Calculated properties

K₂ZnGeO₄ (#29) | r2SCAN | K_0 62 GPa